Calculated properties

* HfO$_{2}$(001) (monoclinic, hydroxylated, bridging OH at 7.6 nm⁻²), surface Hf atom (bonded to 6 O, and to N of the adsorbate; 1.0 Å below the adsorbate-free surface's top heavy atom; one of 2 alike) beside intact adsorbed Hf(NMe2)4, adsorbed at an areal density of 0.95/nm²: r2SCAN+rVV10 (remark: at best metastable, as a reacted form is lower) smallest bond length d(Hf–O) 1.99 Å, maximum Hf–O bond length 2.31 Å, Hf(surface)-N(adsorbate) bond distance 2.51 Å